Simulation summary

Ge2Sb2Te5 (Cm), +1% biaxial strain in the (001) plane | PBE | mean in-plane stress (negative in compression): 0.772 GPa
InGa$_{3}$B$_{4}$O$_{12}$ (R32), -2.4% biaxial strain in the (0001) plane | PBE | mean in-plane stress (negative in compression): -11.50 GPa
W$_{2}$SeTe$_{3}$ (P3m1), -2.4% biaxial strain in the (0001) plane, other dimensions held | rev-vdW-DF2 | mean in-plane stress (negative in compression): -4.650 GPa
Ge$_{3}$N$_{4}$ (P31c), +1.5% biaxial strain in the (11-20) plane | PBEsol | mean in-plane stress (negative in compression): 4.841 GPa
Hf$_{3}$ZrO$_{8}$ (Pmm2), +3% biaxial strain in the (010) plane | PBEsol | mean in-plane stress (negative in compression): 7.081 GPa
HfSiC$_{2}$ (R3m), +3% biaxial strain in the (0001) plane | PBEsol | mean in-plane stress (negative in compression): 9.169 GPa
Ge3Si5 (Pmm2), +3% biaxial strain in the (001) plane | AM05 | mean in-plane stress (negative in compression): 4.021 GPa
SnPbSeTe (P2$_{1}$/m), -1.2% biaxial strain in the (100) plane | LDA | mean in-plane stress (negative in compression): -1.287 GPa
CuBiS2 (Pnma), +1.2% biaxial strain in the (001) plane | PBE (remark: doubtful) | mean in-plane stress (negative in compression): 0.638 GPa
WMoO$_{6}$ (Imma), +1.5% biaxial strain in the (001) plane | r2SCAN | mean in-plane stress (negative in compression): 6.462 GPa
Y$_{3}$Sc$_{4}$N$_{7}$ (C2/m), -3.6% biaxial strain in the (001) plane | PBE | mean in-plane stress (negative in compression): -16.52 GPa
Ge3Si (P3m1), +2.4% biaxial strain in the (0001) plane | AM05 | mean in-plane stress (negative in compression): 3.667 GPa